compound	space group	case	functional	remark	result
WMoS3Se	Pm	sheet, 2 layers	PBE+D3(BJ)	doubtful	electron affinity 4.6 eV
Sn$_{2}$S$_{3}$Se	Pmc2$_{1}$, #26	2D form, 2-layer-thick film	PBE+D3(BJ)	-	cleavage energy 0.3 J/m2